First-principles data

compound & case & functional & shortest Ag-Ru distance from the solute [angstrom] & QTAIM charge of the Ag solute [e] & V_Vor(Ag solute) [Å³] \\
\hline
hcp-Ru STGB (20-21)[1-210] with Ag solute & energetically preferred site, 0.72 nm² of boundary area per solute atom & r²SCAN & 2.72 & -0.09 & 15.5 \\